HSE06@PBE run on Zn2CdTe3 (P3m1), +2% [1-100] uniaxial strain finished: calculated VBM–CBM gap = 1.39 eV
r2SCAN+rVV10 run on Li8GeO6 (R-3), on the lattice of Li8SnO6 finished: calculated VBM–CBM gap = 4.28 eV